compound; space group; case; functional; remark; result
Zn2SnO4; P4122; Ge on Zn's site, on the 4a site with 6 O neighbours at a mean 2.13 Å; DD-RSH-CAM; -; "distance from the Ge atom to its nearest neighbour, O (charge +2) 1.88 Å; displacement of the Ge atom from the lattice site (charge +2) 0.07 Å"
Si; Fd-3m, No. 227; substitutional As on the Si site at the Lomer dislocation core, Burgers vector 1/2⟨110⟩, line along ⟨110⟩, glide plane (001), core structure: 5/7 ring, one defect per 15.4 Å of line; HSE06 on r2SCAN geometries; "the same calculation in r2SCAN missed its lab check; the crystal between the cell's cores is strongly sheared"; binding energy to the dislocation (positive if they attract, charge +1) 0.33 eV
a-InGaZnO4 obtained at a quenching rate of 270 K ps⁻¹; -; O atom (bonded to 2 In and 1 Ga at 1.84 to 2.14 Å), undefected host, quenched structure no. 5; HSE06 on r2SCAN geometries; "such values missed their lab check; a learned potential made the glass"; quadrupole coupling C_Q of ¹⁷O 6.35 MHz
amorphous Al2O3 with 7.2 F per nm²; -; reaction Al* + 3 F* + NH3(g) → Al vacancy + AlF3(NH3)(g) at a top Al atom (originally bonded to 2 O and 2 F), 1.11 nm² cell; ωB97M-V//r2SCAN+rVV10; "not checked against measurements; one patch of a glass that a learned potential made; the surface is metastable, as it has a lower form"; overall reaction energy per atom removed 1.36 eV
NH3* + O* → NH2* + OH* step on the (10-11) surface of Ru; -; -; harmonic transition-state theory on RPBE//rev-vdW-DF2; -; "log10 of the forward rate constant in s⁻¹ (200 °C, per site at unit coverages) 2.2; log10 of the forward rate constant in s⁻¹ (300 °C, per site at unit coverages) 3.8; log10 of the forward rate constant in s⁻¹ (400 °C, per site at unit coverages) 5.0; log10 of the backward rate constant in s⁻¹ (300 °C, per site at unit coverages) 7.5"
3C-SiC; -; boron at the carbon position next to boron at the silicon position, lowest-energy structure taken separately for each charge; r²SCAN; not checked against measurements; "relaxation volume (charge -1, Fermi level at the valence band top) -1.0 Å³; relaxation volume (charge -1, Fermi level at the conduction band bottom) -0.6 Å³; slope of the formation energy with tensile biaxial strain in the (001) plane (charge -1, Fermi level at the valence band top) 20 meV/%; slope of the formation energy with tensile strain under uniaxial stress along [110] (charge -1, Fermi level at the valence band top, minimum over orientations) 4 meV/%; slope of the formation energy with tensile strain under uniaxial stress along [110] (charge -1, Fermi level at the valence band top, maximum over orientations) 17 meV/%"
the aqueous cleavage of the Si-O bond of Si(OH)F2-OSiH3 (a cluster model of SiO2) by two HF; -; 3 further explicit waters, etchant at 1 mol/L, its parts already together, associative path; PBE0-D3(BJ)/SMD//B3LYP-D4; this method missed its lab check; "Gibbs energy of the reactant complex relative to the separated reactants (25 °C) 25.7 kJ/mol; Gibbs energy of the first transition state relative to the separated reactants (Si-F forms, 25 °C) 39.9 kJ/mol; Gibbs energy of the first intermediate relative to the separated reactants (adduct, 25 °C) 19.0 kJ/mol; Gibbs energy of the second transition state relative to the separated reactants (2 H transfers, 25 °C) 33.0 kJ/mol; Gibbs energy of the second intermediate relative to the separated reactants (adduct, 25 °C) 34.4 kJ/mol; Gibbs energy of the fourth transition state relative to the separated reactants (Si-F forms and H transfer, 25 °C) 38.9 kJ/mol"
amorphous-phase Si3N4; -; one H2 molecule, lowest-energy interstitial site of one cell, centre 2.39 Å from the nearest pristine host atom, shortest contact with the host H···N 2.24 Å, static configuration; r2SCAN+rVV10; "a learned potential made the glass; for the intact gas, which may also react with the glass"; "Bader charge of the molecule -0.03 e; bond length in the molecule 0.744 Å; largest displacement of an atom of the glass 0.07 Å; strain energy of the glass 0.03 eV"
exit-channel complex of the gas-phase IrCl3 + Al(CH3)3 → Ir(CH3)Cl2 + Al(CH3)2Cl ligand exchange; -; spin triplet; PW6B95-D3(BJ)//ωB97X-D3(BJ); "not checked against measurements; strong spin-orbit coupling is left out"; enthalpy at 298 K relative to the separated reactants -274.6 kJ/mol
tetragonal (P42/nmc) Hf0.5Zr0.5O2 with Ni on 9.38% of the cation sites and compensating vacancies on 4.69% of the O sites; -; stress-free, one quasi-random Zr15Hf14Ni3O61 cell; GGA-PBEsol; "not checked against measurements; the tetragonal cell is distorted, and is tetragonal only on average"; "shortest edge of the pseudocubic cell 5.044 Å; middle edge of the pseudocubic cell 5.047 Å; longest edge of the pseudocubic cell 5.114 Å"
Ti-substituted Pca2₁ HfO2, 3.12% of cation sites; -; stress-free, single Hf31TiO64 special quasirandom structure, collective polarization reversal through the Pbcm intermediate with oxygen crossing the cation planes; GGA-PBEsol; not checked against measurements; "switching barrier 162.5 meV per formula unit; energy of the reversed state relative to the start, with the dopants left in place 0.1 meV per formula unit; spontaneous polarization (half the charge switched along c) 68.0 μC/cm²"
Si36N22C28H54 model of a-SiCN:H at 39 at% H; -; reaction Si-C + NH3 → Si-NH2 + H-C of one molecule with one Si-C bond, for one 1.96 Å Si–C bond selected for low transition-state energy, attacked Si coordinated by 1 N and 3 C, leaving C by 1 H and 3 Si, at 102°, 111° and 121° to the breaking bond; r2SCAN+rVV10; "not checked against measurements; the glass is a bond-switching model"; energy of the molecule beside the bond before it reacts (relative to the free gas and the empty glass) -0.38 eV
reaction MoCp(CO)2(NO)* → Mo(CO)2(NO)* + (Cp)* on Mo(110) precovered with 11.4 H per nm²; -; periodic surface cell of 1.75 square nanometres; optB88-vdW//rev-vdW-DF2; "the same calculation in rev-vdW-DF2 missed its lab check on clean surfaces' barriers; DFT didn't follow the whole path; the clean surface's value is doubtful"; energy of the transition state less that on the clean surface, both relative to the gas 2.44 eV
SiCl2CH3(ads) → CH3(ads) + SiCl2(ads) on IrSi(011) with Si termination, axes b < a < c; -; -; optB88-vdW//rev-vdW-DF2; not checked against measurements; reaction energy (each species adsorbed separately) -0.40 eV
yttrium-doped zinc blende Al0.83Sc0.17N, 4.17 at.% on the cation sublattice; -; cell and ions relaxed to zero stress, single Al38Sc8Y2N48 SQS cell; r2SCAN+rVV10; -; volume per cation site 22.55 Å³
the gas-phase reaction Mo(C6H6)(CO)3 → Mo(CO)3 + C6H6; -; -; a collision-limit estimate on CCSD(T)//PBE0-D3(BJ); not checked against measurements; "log10 of an upper bound on the high-pressure rate constant in s⁻¹ (200 °C) -11.9; log10 of an upper bound on the high-pressure rate constant in s⁻¹ (300 °C) -6.6; log10 of an upper bound on the high-pressure rate constant in s⁻¹ (400 °C) -2.9"